DFT results

crystal	symmetry	system	functional	remark	Si-29 contact hyperfine constant [MHz]	A_dip(²⁹Si) (A∥ = A_iso + 2A_dip) [MHz]
4H-SiC	P63mc	Si on C's site next to interstitial C, 4H polytype, charge +1, spin 1/2, on the quasi-cubic site of C, about Cs symmetry, nucleus: Si with 4 C at 1.80 to 1.89 Å, 1.8 Å from the atom with the most spin	DD-PBE0 on HSE06 geometries	this charge is never the stable one; the isotropic part lacks core polarization	21.6	0.67
diamond cubic Si	Fd-3m	Al on Si's site next to Au on Si's site, charge 0, spin 1, about C3v symmetry, nucleus: Si with 4 Si at 2.35 to 2.36 Å, 5.94 Å from the atom with the most spin, mean of 6 alike	HSE06	the ground state is unsure; the isotropic part lacks core polarization	-8.30	-2.23